Task: estimate the HSE06 result for monoclinic GaAlRb₂S₄ in Pm, #6 ((2,2) superlattice).
Answer: mean distance from Al to its 4 nearest neighbours 2.252 Å and mean distance from Ga to its 4 nearest neighbours 2.284 Å

Task: estimate the HSE06 result for monoclinic AlKSb in C2/m, #12.
Answer: mean distance from Al to its 4 nearest neighbours 2.756 Å

Q: What does HSE06 give for orthorhombic GaAlSSe₂ in Pmm2, #25 ((2,2) superlattice)?
A: The mean distance from Al to its 4 nearest neighbours is 2.378 Å.